Q: What does B3LYP-D4/C-PCM give for the aqueous etching reaction in which HF acts with HCl to split the Si–N bond of Si(NH2)F2-NHSiH3 (a model cluster for Si3N4) (3 extra explicit H2O, [preassociated etchant] = 1 M, associative mechanism) (remark: this method missed its lab check; probably overstates the barrier, as another protonated group would leave first; ωB97M-V's Si-N barriers are far below those from measured etch rates)?
A: The free energy difference at 25 °C between the two points that fix the ωB97M-V barrier (upper minus lower) is 57.5 kJ/mol.

Task: estimate the B3LYP-D4/C-PCM result for the aqueous cleavage of the Si-O bond of Si(NH2)(OH)2-OSiH3 (a cluster model of silicon oxynitride) by H3PO4 with H3O⁺ (3 further explicit waters, etchant at 1 mol/L, its parts already together, associative path) (remark: this method missed its lab check; B3LYP-D4 and ωB97M-V disagree, so the saddle may be misplaced).
Answer: free energy difference at 25 °C between the two points that fix the ωB97M-V barrier (upper minus lower) 79.3 kJ/mol

Task: estimate the B3LYP-D4/C-PCM result for the aqueous cleavage of the Si-O bond of Si(OH)F2-OSiH3 (a cluster model of SiO2) by OH⁻ (2 further explicit waters, etchant at 1 mol/L, associative path) (remark: this method missed its lab check).
Answer: free energy difference at 25 °C between the two points that fix the ωB97M-V barrier (upper minus lower) 49.6 kJ/mol

Q: What does B3LYP-D4/C-PCM give for acidic In–N hydrolysis (cluster: In(OH)2(H2O)-NH2, model for: InN, etchant: aq. H3O⁺) (extra explicit H2O: 3, etchant: 1 mol/L, reaction type: hydrolysis) (remark: this method missed its lab check; the metal has fewer neighbors than in many solids, so may react far more easily than its film; the metal may hold too few waters; ωB97M-V's barriers on metals are below measured ones)?
A: The free energy difference at 25 °C between the two points that fix the ωB97M-V barrier (upper minus lower) is 56.3 kJ/mol.

Task: estimate the B3LYP-D4/C-PCM result for the aqueous cleavage of the Si-O bond of Si(OH)3-OC(O)CH3 (a cluster model of deposited SiO2) by water (associative route in pure H₂O, 3 explicit waters in addition to the reactants) (remark: this method missed its lab check; rough, as its top isn't a saddle).
Answer: free energy difference at 25 °C between the two points that fix the ωB97M-V barrier (upper minus lower) 34.0 kJ/mol

Q: What does B3LYP-D4/C-PCM give for the aqueous cleavage of the Si-O bond of Si(OH)3-OC2H5 (a cluster model of deposited SiO2) by water (helped by H3PO4) (3 additional explicit H₂O, etchant at 1 mol L⁻¹, associative reaction path) (remark: this method missed its lab check)?
A: The free energy difference at 25 °C between the two points that fix the ωB97M-V barrier (upper minus lower) is 65.2 kJ/mol.

Q: What does B3LYP-D4/C-PCM give for the aqueous cleavage of the Si-Si bond of Si(OH)3-SiH2CH3 (a cluster model of carbon-doped silicon) by HF (3 additional explicit H₂O, etchant at 1 mol L⁻¹, associative reaction path) (remark: this method missed its lab check)?
A: The free energy difference at 25 °C between the two points that fix the ωB97M-V barrier (upper minus lower) is 123.4 kJ/mol.

Task: estimate the B3LYP-D4/C-PCM result for acid hydrolysis of the Nb–N bond by aqueous H3O⁺ in the NbO(OH)2-NHNbO(OH)2 cluster model of an oxidized niobium nitride surface (extra explicit H2O: 3, etchant: 1 mol/L, reaction type: hydrolysis) (remark: this method missed its lab check; the metal has fewer neighbors than in many solids, so may react far more easily than its film; the metal may hold too few waters; ωB97M-V's barriers on metals are below measured ones; forms with a further bridge, which can be much lower, were left out).
Answer: free energy difference at 25 °C between the two points that fix the ωB97M-V barrier (upper minus lower) 17.6 kJ/mol

Q: What does B3LYP-D4/C-PCM give for the aqueous cleavage of the Ga-O bond of Ga(OH)2(H2O)-OIn(OH)2(H2O) (a cluster model of an oxide of In, Ga, Zn or Sn, such as IGZO or ITO) by HF with H3O⁺ (microsolvated by 3 additional H2O, c(preassociated etchant) = 1 mol/L, entering ligand first adds to the metal center) (remark: this method missed its lab check; the metal has fewer neighbors than in many solids, so may react far more easily than its film; the metal may hold too few waters; ωB97M-V's barriers on metals are below measured ones; forms with a further bridge, which can be much lower, were left out)?
A: The free energy difference at 25 °C between the two points that fix the ωB97M-V barrier (upper minus lower) is 38.6 kJ/mol.

Q: What does B3LYP-D4/C-PCM give for the aqueous cleavage of the Al-N bond of AlCl2(H2O)-NHAl(OH)2(H2O) (a cluster model of AlN) by water (3 further explicit waters, in pure water, hydrolysis) (remark: this method missed its lab check; the metal has fewer neighbors than in many solids, so may react far more easily than its film; the metal may hold too few waters; ωB97M-V's barriers on metals are below measured ones; forms with a further bridge, which can be much lower, were left out)?
A: The free energy difference at 25 °C between the two points that fix the ωB97M-V barrier (upper minus lower) is 57.0 kJ/mol.

Task: estimate the B3LYP-D4/C-PCM result for aqueous Si-C hydrolysis of low-k OSG (cluster model SiF3-CH3) (associative route in pure H₂O, 6 explicit waters in addition to the reactants) (remark: this method missed its lab check).
Answer: free energy difference at 25 °C between the two points that fix the ωB97M-V barrier (upper minus lower) 144.9 kJ/mol

Task: estimate the B3LYP-D4/C-PCM result for the aqueous-phase oxidation of Si(OH)2-Si at its Si-Si bond (edge site, H-passivated Si10 cluster, (100) model) by H2O2 with F⁻ (3 additional explicit water molecules, 1 M preassociated etchant, stepwise oxidation) (remark: this method missed its lab check).
Answer: free energy difference at 25 °C between the two points that fix the ωB97M-V barrier (upper minus lower) 67.4 kJ/mol

Q: What does B3LYP-D4/C-PCM give for the Zr–O bond-breaking reaction between HF2⁻ and ZrF3-OSi(OH)3 (zirconium silicate in the cluster approximation) under aqueous conditions (3 added explicit waters, c(etchant) = 1 mol/L, via initial addition of the new group to the metal) (remark: this method missed its lab check; the metal has fewer neighbors than in many solids, so may react far more easily than its film; the metal may hold too few waters; ωB97M-V's barriers on metals are below measured ones; forms with a further bridge, which can be much lower, were left out)?
A: The free energy difference at 25 °C between the two points that fix the ωB97M-V barrier (upper minus lower) is 49.2 kJ/mol.

Q: What does B3LYP-D4/C-PCM give for the aqueous cleavage of the Si-O bond of Si(OH)3-OPO(OH)2 (a cluster model of phosphosilicate glass) by F⁻ with NH4⁺ (3 extra explicit H2O, [preassociated etchant] = 1 M, associative mechanism) (remark: this method missed its lab check)?
A: The free energy difference at 25 °C between the two points that fix the ωB97M-V barrier (upper minus lower) is 48.5 kJ/mol.

Task: estimate the B3LYP-D4/C-PCM result for the aqueous cleavage of the Si-Si bond of SiF-Si at a corner of a ten-atom cage cut from silicon and capped with H, as on a (111) face (a cluster model of silicon) by HF with H3O⁺ (3 extra explicit H2O, [preassociated etchant] = 1 M, associative mechanism) (remark: this method missed its lab check).
Answer: free energy difference at 25 °C between the two points that fix the ωB97M-V barrier (upper minus lower) 148.0 kJ/mol

Task: estimate the B3LYP-D4/C-PCM result for the aqueous-phase scission of the Si-O linkage by H3PO4 in the Si(CH3)(OH)2-OSiH3 cluster representing a low-κ SiCOH dielectric (6 additional explicit H₂O, etchant at 1 mol L⁻¹, associative reaction path) (remark: this method missed its lab check).
Answer: free energy difference at 25 °C between the two points that fix the ωB97M-V barrier (upper minus lower) 75.2 kJ/mol